| Crystal | System | Functional | Remark | (−1/0) charge transition level below the CBM [eV] | (−2/−1) charge transition level below the CBM [eV] | (−2/0) charge transition level above the VBM [eV] | (−1/0) charge transition level above the VBM [eV] | (−2/−1) charge transition level above the VBM [eV] |
|---|---|---|---|---|---|---|---|---|
| O interstitial in amorphous InGaZnO$_{4}$ | at a site where it rests at charge 0 as a peroxide ion, with O bonded to Ga at 2.04 Å, Zn at 2.16 Å, In at 2.27 Å, and O bonded to Ga at 2.06 Å, Ga at 2.15 Å, In at 2.42 Å | HSE06 (relaxed in HSE06) | a learned potential made the glass; not checked against measurements, and a related check on crystals missed; one site in one model | 0.55 | 1.09 | 1.82 | 2.09 | 1.55 |